DFT results

When V$_{2}$SSe$_{2}$Te in No. 156 is calculated with HISS, the maximum site-projected spin moment is 1.770 Bohr magnetons.